- oxygen vacancy (V_O) close to the interface between amorphous La₂O₃ and amorphous HfO₂, layer: amorphous HfO₂, distance from interface 2: 1.2 Å, bonded atoms: 3 Hf + 1 La: HSE06 (remark: one site in one model) net spin polarization N↑ − N↓ in charge state +1 1 μ_B, d_min(Hf–Hf) across the vacancy, q = +1 3.18 Å, max. Hirshfeld spin per atom (Hf, q = +1) 0.26 μ_B
- AlH₂I* on Al-terminated NiAl(100): rev-vdW-DF2 (remark: this method missed its lab check) Ead (negative = bound) -2.85 eV, formation energy referenced to solid Al and gas-phase HI and H₂ -2.91 eV
- ZrO₂ (space group P2₁/c), baddeleyite lattice, a < b < c, β = 99°, stretched along [010], other σij = 0: r²SCAN lateral strain normal to both the tensile axis and [100] at 11.2% elongation -2.6 %, lateral strain normal to both the tensile axis and [100] at 11.6% elongation -2.5 %, lateral strain normal to both the tensile axis and [100] at 11.9% elongation -2.1 %
- silicon interstitial close to the SiO₂/Si₃N₄ interface, 6.6 Å into amorphous Si₃N₄ from interface 2, bonded to 4 N at charge +4 and to 1 H + 2 N + 1 Si at charge -2: HSE06 (remark: one site in one model; a metastable level; its rebonding leaves an atom further out short of a bond; the defect moves or rebonds away from this site; not converged with the cell's size; this method missed its lab check) +1/0 CTL referenced to the VBM of amorphous SiO₂ 4.05 eV, E_CBM(a-SiO₂) − ε(+1/0) 3.42 eV
- vacancy-compensated Ca-doped Hf₀.₂₅Zr₀.₇₅O₂ in the antipolar Pbca structure, 3.12% Ca on cation sites, 1.56% V_O on O sites, zero external stress, random alloy modelled by one Zr₂₄Hf₇CaO₆₃ SQS: PBEsol (remark: not checked against measurements) relative energy with respect to the ferroelectric Pca2_1 phase -11.0 meV per formula unit
- Al₂O₃, Al knock-on, corundum lattice, 190-atom box at 0 K, 15.7 eV transferred to an atom with 6 bonds to O, knock-on direction roughly 3° from [000-1], 61° from heading straight at a bonded atom, Al atom 3.8 Å ahead lying 0.2 Å off the initial line of flight, single simulation: r2SCAN molecular dynamics number of surviving interstitials, off-site atoms and antisites 1, number of atoms that replaced another atom of the same element 0.00, final displacement of the primary knock-on atom 0.0 Å
- SiBCN glass (H atomic fraction 8%, model stoichiometry Si₂₈B₂₄N₅₄C₈H₁₀), reaction Si-C + CH3OH → Si-OCH3 + H-C of one molecule with one Si-C bond, site selected as typical, Si–C distance 1.9 Å, first shell of 3 N and 1 C for the attacked Si, 2 B and 2 Si for the leaving C, Si–C–neighbor angles 99°, 107°, 119°: transition-state theory on r2SCAN+rVV10 (remark: not checked against measurements; the glass is a bond-switching model; other bonds change too; the highest of 2 saddles; includes the molecule's move from another atom, where it may react more easily; no tunnelling or back reaction) log10 prefactor (s⁻¹, incl. ZPE term, 25 °C) 12.6, log10 prefactor (s⁻¹, incl. ZPE term, 400 °C) 12.2, log10 prefactor (s⁻¹, incl. ZPE term, 900 °C) 12.1
- amorphous In-Zn oxide (In:Zn = 1:3), O atom (bonded to 3 Zn; 3.12 Å from the defect) at interstitial H (charge -1; as a hydroxyl; nearest metals In at 2.5 Å, Zn at 2.5 Å, Zn at 2.6 Å, Zn at 2.6 Å and Zn at 2.7 Å): LAK on r2SCAN geometries (remark: such values missed their lab check; a learned potential made the glass; it may ionize in a larger cell; metals trap two of the electrons, and in HSE06 such forms are almost never as stable as charge +1; includes a lasting rearrangement of the glass) oxygen-17 quadrupolar coupling C_Q 3.33 MHz